First-principles data

compound & case & method & remark & Hf 4f7/2 CLS relative to the substrate component [eV] \\
\hline
hydroxyl-covered monoclinic HfO2(-111) with OH densities of 2.3 nm⁻² (terminal) and 2.3 nm⁻² (bridging) & Hf atom (in ClHHfO; bonded to O and Cl, and to 2 O of the surface) of the adsorbed product of the step (O)2HfCl2* + H2O → (O)2HfCl(OH)* + HCl (earlier: HfCl4 binds at O-H and loses Cl as HCl, then the grafted group loses Cl as HCl to another O-H), adsorbed at an areal density of 0.76/nm² & PBEsol ΔSCF on r2SCAN+rVV10 geometries & its lab check passed, but had no case like this; the product may have lower forms; less sure for a transition metal in a compound & 0.44 \\